r2SCAN+rVV10 gives the band of the O-H stretch of weakly hydrogen-bonded OH bonded to Si (one mode per cell) at the reacting site before the step O-MoCl4* + N2H4 → O-MoCl3(NHNH2)* + HCl (earlier: MoCl5 binds at O-H and loses Cl as HCl) on OH-terminated α-cristobalite SiO2(101) with 4.9 single Si-OH groups per nm² (supercell cross-section 1.6 nm²) (remark: such values missed their lab check in r2SCAN+rVV10) a harmonic vibrational wavenumber ν̃ of 3677 1/cm and a harmonic wavenumber with deuterium substituted for hydrogen of 2678 1/cm.